Compound; Symmetry; Case; Method; Remark; Result
Sc4RuZn; P4/mmm, #123; (110) face, 9.1 Å thin film; optB88-vdW; doubtful: it includes the strain energy of another functional's geometry; surface energy 1.59 J/m^2
Ca3PdGa3Ge2; P31m, #157; -; optB88-vdW; -; density of states within about 0.4 eV of the Fermi energy 0.344 states/eV per atom
Ir4Co; I4/m, #87; (110) face, 8.4 Å thin film; hybrid DFT (HSE06); -; "density of states within about 0.2 eV of the Fermi energy 0.539 states/eV per atom; near-EF spin polarization -13.00 %; highest spin magnetic moment among all atomic sites 2.306 μ_B"
MgMoSe4; P2/c, #13; -; DFT (r2SCAN); -; density of states within about 0.4 eV of the Fermi energy 0.360 states/eV per atom